Calculated properties

crystal	space group	theory	bulk elastic modulus [GPa]
V3Ir11	Cmmm	DFT (PBE)	323